Within r2SCAN, MgRhF6 (R-3) is found to have a number of 4d electrons per rhodium atom in filled states of 6.6, an occupied Rh 4d band center relative to the valence band maximum of -3.29 eV, a number of 2p electrons per fluorine atom in filled states of 5.6 and an occupied F 2p band center relative to the valence band maximum of -3.76 eV.
Li4Mn5O10 (P-1) was studied in r²SCAN+U shifted to the HSE06 gap, where its n(0) equals 2.13, its optical dielectric constant equals 4.54, its refractive index at 589 nm equals 2.23, its optical birefringence (λ → ∞) equals 0.375, its birefringence (λ = 589 nm) equals 0.425 and its photon energy at which the direct absorption coefficient reaches 1 μm⁻¹ equals 2.94 eV.
C15H13BrCl2N2O3 (P-1) was studied in r²SCAN+rVV10, where its average Bader volume per C atom equals 9.0 Å^3, its average Bader volume per H atom equals 5.4 Å^3, its average Bader volume per O atom equals 17.0 Å^3, its average Bader volume per N atom equals 13.8 Å^3, its average Bader volume per Br atom equals 35.9 Å^3 and its average Bader volume per Cl atom equals 28.0 Å^3.
Within r2SCAN, Sc5Bi2 (Cmcm) is found to have a heat of formation of -0.55 eV/atom.
Within r²SCAN+rVV10, Ag2AuI4 (P-42m) is found to have a heat of formation of -0.10 eV/atom.
Within r²SCAN+SOC, AcBiSnO6 (P-31c) is found to have a hole-band spin splitting of 0.00 meV, a linear spin-splitting coefficient for holes of 0.00 eV Å, a conduction-band spin splitting of 0.00 meV and a spin-splitting coefficient αCB of 0.00 eV Å.
Cd7P10 (Fdd2) was studied in r2SCAN, where its theoretical minimum vertical gap between the valence and conduction bands equals 1.45 eV.
Within r²SCAN+rVV10, C8H8N4O2S (Cc) is found to have a heat of formation of -0.10 eV/atom.
Within r2SCAN, Zr2TiNiPd3As4 (Pm) is found to have a free-carrier plasma frequency of 1.08 eV, a square root of the mean-square Fermi velocity of 2.23 ×10⁵ m/s, a product of resistivity and mean free path of 105 ×10⁻¹⁶ Ω m², a smallest principal plasma frequency of 0.82 eV, a maximum plasma frequency of 1.30 eV and a resistivity–mean free path product along the best axis of 74.0 ×10⁻¹⁶ Ω m².
IrPt2Cu (R-3m) was studied in r2SCAN, where its heat of formation equals -0.01 eV/atom.
Zr6FeAu2 (P-62m) was studied in r2SCAN, where its free-carrier plasma frequency equals 3.22 eV, its square root of the mean-square Fermi velocity equals 2.81 ×10⁵ m/s, its product of resistivity and mean free path equals 14.2 ×10⁻¹⁶ Ω m², its smallest principal plasma frequency equals 2.44 eV, its maximum plasma frequency equals 4.39 eV and its resistivity–mean free path product along the best axis equals 8.03 ×10⁻¹⁶ Ω m².
RbInHfCl6 (P-31c) was studied in r²SCAN+rVV10, where its atomic volume equals 31.3 Å³ per atom.
Within r2SCAN, Ca8IrSn2 (C2/m) is found to have a Fermi-level DOS projected onto Ca 3d orbitals (per eV per Ca atom) of 0.36, a Fermi-level DOS projected onto Ir 5d orbitals (per eV per Ir atom) of 0.17, a Fermi-level DOS projected onto Sn 5s orbitals (per eV per Sn atom) of 0.010 and a Fermi-level DOS projected onto Sn 5p orbitals (per eV per Sn atom) of 0.25.
Sc5ZrZn6 (Cmmm) was studied in r2SCAN, where its heat of formation equals -0.38 eV/atom.
Within r²SCAN+rVV10, CaTi8S16 (P-3m1) is found to have a rigidity modulus of 30.9 GPa, a Young's modulus E of 75.9 GPa, a ν of 0.23, a mass density of 3.08 g/cm^3, a bulk modulus B of 40.7 GPa and an AU of 2.5.
CuMgMn3O8 (C2/m) was studied in r²SCAN+U, where its atomic volume equals 10.8 Å³ per atom.